DFT results

- Pt3NiLa2Ge4 (P-4m2, no. 115): r²SCAN colour CIELAB (L*) 72, colour CIELAB (a*) 3, colour CIELAB (b*) 1, colour CIELAB (C*) 3
- CrRh3S4 (P-43m): r²SCAN colour CIELAB (L*) 78, colour CIELAB (a*) -3, colour CIELAB (b*) 6, colour CIELAB (C*) 7
- Magnéli phase V5O9: r2SCAN+U colour CIELAB (L*) 46, colour CIELAB (a*) 10, colour CIELAB (b*) -2, colour CIELAB (C*) 11
- InBaLi (I4/mmm, no. 139): r²SCAN colour CIELAB (L*) 80, colour CIELAB (a*) 3, colour CIELAB (b*) 12, colour CIELAB (C*) 12